Simulation summary

## LiTlSe<sub>2</sub> in #122, (110) facet, 8.4 Å film
HSE06 results
γ<sub>surf</sub>: 0.3 J/m2

## Y<sub>4</sub>Ru<sub>2</sub>Ag in #166, (10-11) facet, 8.2 Å film
vdW-DF3-opt2 results
remark: doubtful: it includes the strain energy of another functional's geometry
γ<sub>surf</sub>: 1.3 J/m2

## TaNb<sub>2</sub>VC<sub>2</sub> in #156, (11-20) facet, 4.6 Å film
PBEsol results
γ<sub>surf</sub>: 3.4 J/m2

## Rh<sub>2</sub>AsBi in #14, (010) facet, 9.8 Å film
r²SCAN results
γ<sub>surf</sub>: 0.9 J/m2

## PtGeTe in #198, (001) facet, 12.5 Å film
r²SCAN results
γ<sub>surf</sub>: 0.8 J/m2

## Ti<sub>4</sub>RuAg in #123, (110) facet, 8.5 Å film
PET-OMAD-S (machine-learned potential) results
γ<sub>surf</sub>: 2.0 J/m2

## Sc<sub>4</sub>IrCo<sub>2</sub> in #166, (0001) facet, 14.2 Å film
r²SCAN results
γ<sub>surf</sub>: 1.1 J/m2

## Cu<sub>2</sub>ZrS<sub>3</sub> in #12, (001) facet, 12.8 Å film
r²SCAN results
γ<sub>surf</sub>: 0.5 J/m2